Simulation summary

| Formula | Symmetry | Case | Theory | Remark | Result |
|---|---|---|---|---|---|
| a-SiO₂ at a surface coverage of 4.1 OH/nm² | - | reaction (O)2Si(SiCl3)Cl* + H2O → (O)2Si(SiCl3)(OH)* + HCl (co-reactant's ligand exchange; following O-H* + Si2Cl6 → O-Si(SiCl3)Cl2* + HCl and then O-H* + O-Si(SiCl3)Cl2* → (O)2Si(SiCl3)Cl* + HCl; the grafted Si is bonded to two O of the surface; SiCl3 = trichlorosilyl), simulation cell of area 1.45 nm² | r2SCAN+rVV10 | one patch of a glass that a learned potential made | pre-reaction HOMO level of the slab relative to E_vac -7.72 eV; lowest unoccupied eigenvalue of the slab prior to the step (E_vac = 0) -2.05 eV; outward dipole moment of the cell at the transition state relative to the unreacted surface -0.30 e Å; Hirshfeld atomic charge q of the Si reaction center at the transition state 0.43 e |
| beta-Ga₂O₃ | C2/m | defect pair of Hf incorporated on the Ga sublattice and a missing Ga atom (HfGa–VGa), charge -2, on the Ga site with 4 O at 1.84 to 1.87 Å, atom: O with 2 Ga at 1.95 to 1.96 Å and 1 Hf at 2.04 Å, 2.0 Å from the defect | HSE06 ΔSCF on r2SCAN geometries | such values missed their lab check | O 1s XPS chemical shift vs. the equivalent site in the defect-free crystal -1.17 eV; O 1s XPS chemical shift vs. the mean of all oxygen sites in the defect-free crystal -1.40 eV |
| decomposition of surface-bound RhF₆ to surface-bound RhF₅ and F on Rh(111) with 9.9 coadsorbed H atoms per nm² | - | A = 1.01 nm² | RPBE//rev-vdW-DF2 | any barrier to entering the layer is left out | apparent activation energy relative to the gas-phase reactant -2.11 eV |
| H₃PO₄-induced splitting of the Si–N bond in a water-solvated silicon nitride cluster (Si(NH₂)₂(OH)-NHSiH₃) | - | 3 extra explicit H2O, [etchant] = 1 M, associative pathway | ωB97M-V/C-PCM//B3LYP-D4 | this method missed its lab check | ΔG(TS2, 2 H transfers) vs. separated reactants at 25 °C -17.6 kJ mol⁻¹; ΔG(separated reactants → adduct Int2) at 25 °C -45.2 kJ mol⁻¹; ΔG(TS3, Si–O formation) vs. separated reactants at 25 °C -5.9 kJ mol⁻¹ |
| reaction Ni(tmeda)Cl2* → Ni(tmeda)Cl* + Cl* on Ni/Si-terminated NiSi(111) precovered with 3.9 I per nm² | - | 1.54 nm² cell, tmeda: tetramethylethylenediamine | harmonic transition-state theory on rev-vdW-DF2 | this method missed its lab check on clean surfaces' barriers; may be too fast, as any rise to the separated fragments isn't counted | log10 of the forward rate constant in s⁻¹ at 200 °C 8.5; log10 of the forward rate constant in s⁻¹ at 300 °C 9.2; log10 of the forward rate constant in s⁻¹ at 400 °C 9.7 |
| AlN(10-10), with one OH on each top Al and one H on each top N | - | etch step *Al + *NH + HF(g) + HF(g) → *Al-F + *NH-H + HF(g) (HF splitting its H-F bond over Al and NH, with a second HF as the proton's relay), 0.93 nm² cell | r2SCAN+rVV10 | not checked against measurements; a higher saddle may lie on the way; other bonds change too; the saddle covers only a later part of the step; the surface is metastable, as it has a lower form | E_act (adsorbed reactants → TS) 0.77 eV; barrier height relative to the separated reactants -0.85 eV; overall activation barrier including desorption (largest uphill energy difference from any state to a later one) 1.44 eV |
| CuI adsorbate on Al-terminated θ-phase CuAl₂(001) carrying 15.7 preadsorbed Al per nm² | - | A = 1.46 nm² | rev-vdW-DF2 | this method missed its lab check on clean surfaces; the surface itself rearranges; it may split as it lands | ΔE_ads (negative for stable adsorption) -3.44 eV; adsorption energy penalty vs. the clean surface (positive = weaker binding) -0.25 eV |
| SiH₂Cl₂* → SiHCl₂* + H* on Ta-precovered, Si-terminated TaSi₂(101̄2) (17.7 Ta/nm²) | - | A = 1.53 nm² | r2SCAN+rVV10//rev-vdW-DF2 | the same calculation in rev-vdW-DF2 missed its lab check on clean surfaces' barriers; the surface itself rearranges; an adsorbed state may be short-lived; it may split as it lands; the layer has a lower arrangement that the search missed; the barrier may be far too high, as the path may not begin at the reactant's lowest pose; the saddle is mainly another motion than the bond's breaking; further bonds break past the saddle | barrier height from the adsorbed reactant to the transition state 2.78 eV |
| amorphous In-Ga-Zn oxide (In:Ga:Zn = 3:1:1) | - | In atom (bonded to 6 O; 3.48 Å from the defect) at an O vacancy holding one H (charge +1; as H on metal; the missing O was bonded to 2 In, 1 Ga and 1 Zn; nearest metals Ga at 1.8 Å, Zn at 2.3 Å, In at 2.6 Å, In at 2.9 Å and In at 3.1 Å) | LAK on r2SCAN geometries | such values missed their lab check, which had only other elements; a learned potential made the glass | ¹¹⁵In quadrupolar coupling constant C_Q 295 MHz |
| cubic ordered Mg₀.₁₂₅Zn₀.₈₇₅Se | F4̄3m | C incorporated on the Mg sublattice (CMg), alloy with ordered site occupancies | r²SCAN | - | C–Se nearest-neighbour bond length for charge +2 2.05 Å; carbon displacement from the lattice site in the +2 charge state 0.00 Å; C–Se nearest-neighbour bond length for charge +1 1.98 Å; carbon displacement from the lattice site in the +1 charge state 0.48 Å; C–Se nearest-neighbour bond length for charge 0 2.23 Å; carbon displacement from the lattice site in the 0 charge state 0.01 Å |
| solid InF₃ | R-3c | etch reaction InF3(s) + 3 Htfac(g) → In(tfac)3(g) + 3 HF(g) (tfac = trifluoroacetylacetonate) | HSE06-D3(BJ)//r2SCAN+rVV10 | only r2SCAN+rVV10 has a lab check's verdict | ΔE_overall per atom removed 1.61 eV |
| H-terminated Si₀.₅Ge₀.₅(100)-(2×1) with one H per dimer atom | - | etch step (*Ge)(*Si)SiF2 + HF(g) + H2O(g) → (*Ge)SiF3 + *SiH + H2O(g) (HF breaking the Si-Si back bond, with H2O as the proton's relay; once the site has reacted with 1 HF), at the Si that loses its 2.35 Å bond, starting from F at 1.60 and 1.61 Å, Si at 2.35 Å and Ge at 2.39 Å, 1.22 nm² surface cell | HSE06-D3(BJ)//r2SCAN+rVV10 with a ωB97M-V cluster correction | r2SCAN+rVV10 missed its lab check on barriers; a lower path may exist; one random arrangement of the alloy | E_act (adsorbed reactants → TS) 1.40 eV; barrier height relative to the separated reactants 0.68 eV; backward barrier from the surface-bound products 2.11 eV |
| Ir(111) with a quarter monolayer of O adsorbed at fcc hollows in a (2×2) pattern | - | Ti atom (in I3Ti; bonded to 3 I, and to O and 2 Ir of the surface) of reacted TiI4 (split into I3Ti (on Ir and O) and I (on Ir)), coverage 0.98 × 10¹⁴ cm⁻² | RPBE ΔSCF on r2SCAN+rVV10 geometries | not checked against measurements; other products may be lower; less sure for a transition metal in a compound | core-level Ti 2p3/2 binding-energy shift (relative to Ti bonded to 4 I in gaseous titanium tetraiodide, after adding the adsorbate-free surface's work function) -2.30 eV |
| initially bare Ru(10-10), after adsorbing 2.2 Br per nm² | - | 0.92 nm² cell | rev-vdW-DF2//r2SCAN+rVV10 | its electronic state is in doubt; r2SCAN+rVV10 missed its lab check on level shifts; r2SCAN+rVV10's magnetism here may be an artefact | work function 5.15 eV; ΔΦ relative to the unmodified surface 0.13 eV |
| Cu segregated to the Σ3 (112)[11̄0] coherent twin STGB in body-centred cubic W | - | substitutional at W site, 8.13 solute atoms/nm² | LAK + Landauer transport | the same calculation in r2SCAN missed its lab check on pure metals' clean boundaries; the functionals differ widely on the added resistance; may not be converged | added area-specific resistance vs. the undoped boundary 0.44 fΩ m²; area-normalized resistance 1.55 fΩ m²; average probability of electron reflection 53.1 %; Landauer G/A 0.3434 ×10¹⁵ S/m² |
| monoclinic HfO₂ | - | defect pair of S incorporated on the O sublattice and S incorporated on the O sublattice (SO–SO), charge +1, spin 1/2, on the O site with 3 Hf at a mean 2.08 Å and the O site with 3 Hf at a mean 2.08 Å, about C1 symmetry, nucleus: O with 3 Hf at 2.08 to 2.12 Å, 2.6 Å from the atom with the most spin | r2SCAN on HSE06 geometries | this charge is never the stable one | ¹⁷O quadrupolar coupling constant CQ -1.00 MHz; site spin magnetisation (Voronoi-cell integration) 0.044 electrons |